DFT results

compound, space group, functional, energy relative to the C2/m ordering with 42% unlike pairs [meV/atom]
ordered Mg0.75Zn0.25O, C2/c, DFT (PBEsol), -0.007